Computed values

* Hf₉ZrInGa₃C₆Sb (P3m1, No. 156): DFT (r2SCAN) energy relative to competing phases 60 meV atom⁻¹, cohesive energy 6.66 eV per atom, electronic density of states at the Fermi level N(E_F) 0.27 per eV per atom
* Eu₃(BO₃)₂ (C2/c, No. 15), (201̄) surface: DFT (r2SCAN) surface formation energy 0.62 J/m²
* wurtzite BeTe (P63mc), interstitial H: the study of a defect in DD-RSH-CAM (with r2SCAN+rVV10's lattice and size correction) donor level below the CBM (DD-RSH-CAM) 2.33 eV, defect acceptor ionization energy E_A − E_V from DD-RSH-CAM 0.80 eV, DD-RSH-CAM depth of the defect's deepest level from the nearer band edge 0.80 eV, ΔE_form(H_i, q = +1, E_F = E_VBM) from DD-RSH-CAM with a H₂(g) reservoir 1.64 eV
* boron monoselenide (P6₃mc, No. 186): G₀W₀@r2SCAN theoretical direct–fundamental quasiparticle gap difference (G₀W₀, electron–hole interaction neglected) 1.06 eV